Computed values

r2SCAN+rVV10 gives PbO (P2_1/c) a change of the mean refractive index with pressure of 62.54 10⁻³ per GPa, a largest stress-optic coefficient of 28.5 per TPa, a largest acousto-optic figure of merit for longitudinal sound of 243.16 10⁻¹⁵ s³/kg and a largest Brillouin figure n⁷p²/ρv of 1585.5 10⁻⁹ m² s/kg. r2SCAN+rVV10 gives K2SiTe3 (P-1) a change of the mean refractive index with pressure of 94.66 10⁻³ per GPa, a largest stress-optic coefficient of 124.91 per TPa, a largest acousto-optic figure of merit for longitudinal sound of 380.31 10⁻¹⁵ s³/kg and a largest Brillouin figure n⁷p²/ρv of 2600 10⁻⁹ m² s/kg. r2SCAN+rVV10 predicts that LaLiCs2I6 (I4/m) has a change of the mean refractive index with pressure of 45.87 10⁻³ per GPa, a largest stress-optic coefficient of 13.85 per TPa, a largest acousto-optic figure of merit for longitudinal sound of 57.94 10⁻¹⁵ s³/kg and a largest Brillouin figure n⁷p²/ρv of 511 10⁻⁹ m² s/kg. r2SCAN+rVV10 predicts that BaTl4Cl6 (P4/mmm) has a change of the mean refractive index with pressure of 27.91 10⁻³ per GPa, a largest stress-optic coefficient of 28.8 per TPa, a largest acousto-optic figure of merit for longitudinal sound of 46.45 10⁻¹⁵ s³/kg and a largest Brillouin figure n⁷p²/ρv of 373.6 10⁻⁹ m² s/kg. r2SCAN+rVV10 predicts that ordered Ba0.5Sr0.5TiO3 (Cm) has a change of the mean refractive index with pressure of 12.07 10⁻³ per GPa, a largest stress-optic coefficient of 77.6 per TPa, a largest acousto-optic figure of merit for longitudinal sound of 28.36 10⁻¹⁵ s³/kg and a largest Brillouin figure n⁷p²/ρv of 1441 10⁻⁹ m² s/kg. r2SCAN+rVV10 gives BiBaO2Cl (Cmcm) a change of the mean refractive index with pressure of 15.24 10⁻³ per GPa, a largest stress-optic coefficient of 10.1 per TPa, a largest acousto-optic figure of merit for longitudinal sound of 15.65 10⁻¹⁵ s³/kg and a largest Brillouin figure n⁷p²/ρv of 264 10⁻⁹ m² s/kg. r2SCAN+rVV10 predicts that NaCsS (P4/nmm) has a change of the mean refractive index with pressure of 14.28 10⁻³ per GPa, a largest stress-optic coefficient of 13.48 per TPa, a largest acousto-optic figure of merit for longitudinal sound of 9.40 10⁻¹⁵ s³/kg and a largest Brillouin figure n⁷p²/ρv of 226.8 10⁻⁹ m² s/kg. r²SCAN gives ScMg2SbO6 (R3) a change of the mean refractive index with pressure of -1.27 10⁻³ per GPa, a largest stress-optic coefficient of 3.54 per TPa, a largest acousto-optic figure of merit for longitudinal sound of 0.67 10⁻¹⁵ s³/kg and a largest Brillouin figure n⁷p²/ρv of 6.0 10⁻⁹ m² s/kg. r2SCAN+rVV10 predicts that Rb2S3 (Cmc2_1) has a change of the mean refractive index with pressure of 50.26 10⁻³ per GPa, a largest stress-optic coefficient of 28.37 per TPa, a largest acousto-optic figure of merit for longitudinal sound of 72 10⁻¹⁵ s³/kg and a largest Brillouin figure n⁷p²/ρv of 1280.1 10⁻⁹ m² s/kg. r2SCAN+rVV10 predicts that RbCuBr2 (P42/m) has a change of the mean refractive index with pressure of 42.00 10⁻³ per GPa, a largest stress-optic coefficient of 18.6 per TPa, a largest acousto-optic figure of merit for longitudinal sound of 38.13 10⁻¹⁵ s³/kg and a largest Brillouin figure n⁷p²/ρv of 273.8 10⁻⁹ m² s/kg. r2SCAN+rVV10 predicts that TiSrBaO4 (I4mm) has a change of the mean refractive index with pressure of 1.93 10⁻³ per GPa, a largest stress-optic coefficient of 5.29 per TPa, a largest acousto-optic figure of merit for longitudinal sound of 1.89 10⁻¹⁵ s³/kg and a largest Brillouin figure n⁷p²/ρv of 75.0 10⁻⁹ m² s/kg. r2SCAN+rVV10 predicts that perovskite ZrCaS3 has a change of the mean refractive index with pressure of 10.96 10⁻³ per GPa, a largest stress-optic coefficient of 13 per TPa, a largest acousto-optic figure of merit for longitudinal sound of 11.51 10⁻¹⁵ s³/kg and a largest Brillouin figure n⁷p²/ρv of 1036.4 10⁻⁹ m² s/kg. r2SCAN+rVV10 gives Ca2AsCl (R-3m) a change of the mean refractive index with pressure of 23.83 10⁻³ per GPa, a largest stress-optic coefficient of 12.7 per TPa, a largest acousto-optic figure of merit for longitudinal sound of 29.9 10⁻¹⁵ s³/kg and a largest Brillouin figure n⁷p²/ρv of 894.6 10⁻⁹ m² s/kg. r2SCAN+rVV10 predicts that BiRbS2 (R-3m) has a change of the mean refractive index with pressure of 6.72 10⁻³ per GPa, a largest stress-optic coefficient of 46.34 per TPa, a largest acousto-optic figure of merit for longitudinal sound of 14.63 10⁻¹⁵ s³/kg and a largest Brillouin figure n⁷p²/ρv of 469 10⁻⁹ m² s/kg. r²SCAN gives BaZnPF (P4/nmm) a change of the mean refractive index with pressure of 1.87 10⁻³ per GPa, a largest stress-optic coefficient of 21.56 per TPa and a largest acousto-optic figure of merit for longitudinal sound of 12.8 10⁻¹⁵ s³/kg. r2SCAN+rVV10 gives Li3PH2 (Pmc2_1) a change of the mean refractive index with pressure of 30.63 10⁻³ per GPa, a largest stress-optic coefficient of 17.78 per TPa, a largest acousto-optic figure of merit for longitudinal sound of 23.54 10⁻¹⁵ s³/kg and a largest Brillouin figure n⁷p²/ρv of 3011 10⁻⁹ m² s/kg.